Simulation summary

Within LAK + Landauer transport, Si at the Σ9 (221)[1-10] symmetric tilt boundary in face-centred cubic Cu (substituting for Cu, 5.21 solute atoms per nm²) (remark: the same calculation in r2SCAN missed its lab check on pure metals' clean boundaries; may not be converged) is found to have an excess specific resistance relative to the clean boundary of 0.139 fΩ m², a specific resistance of 0.394 fΩ m², an average electron reflection coefficient of 30.9 % and a Landauer G/A of 0.7854 ×10¹⁵ S/m².

Cl at the Σ11 (113)[1-10] symmetric tilt grain boundary in fcc Rh (substituting for Rh, 2.78 solute atoms per nm²) was studied in LAK + Landauer transport (remark: the same calculation in r2SCAN missed its lab check on pure metals' clean boundaries), where its excess specific resistance relative to the clean boundary equals 0.137 fΩ m², its specific resistance equals 0.323 fΩ m², its average electron reflection coefficient equals 43.6 % and its Landauer G/A equals 1.347 ×10¹⁵ S/m².